Computed values

formula	space group	system	functional	result
Fe3O5	Cmcm	-	r2SCAN+U	largest atomic moment 3.87 μB; magnetisation 0.00 T; size of the spin polarisation at Fermi level 0.0 %; lead of parallel spins over the best other order -131.9 meV per magnetic atom
TiCo2Si	Fm-3m	transition: Curie	PBE force theorem	Curie-Weiss temperature by the force theorem 571 K; magnon bandwidth by the force theorem 658 meV; spin-wave stiffness by the force theorem 393 meV Å²
Bi2O5Se	Cc	gap: HSE06, wavelength: 589, thickness: 500	an independent-particle absorption spectrum (r2SCAN+rVV10, shifted to HSE06's gap)	calculated height of the onset of absorption above the band gap 0.13 eV; spread of the onset of absorption between polarisations 0.09 eV; absorption coefficient at 589 nm 0.00 per μm; limiting solar efficiency of a film 500 nm thick 0.0 %; refractive index at 589 nm 2.40; birefringence at 589 nm 0.044
OsScSrBaO6	F-43m	-	r2SCANh	energy of formation -2.79 eV/atom
Ni5FeGdSi4	Amm2	-	r2SCAN	shear modulus 83 GPa; Young's modulus 214 GPa
AgTlAsTe2	P21/c	-	HSE06	calculated band gap 1.12 eV
double perovskite WNiSr2O6	I4/m	-	PBE	net moment 0.00 μB/atom
RuMgLaSrO6	Pc	-	r2SCAN	density 6.07 g/cm³; energy above competing phases -21 meV/atom; cohesive energy 5.77 eV/atom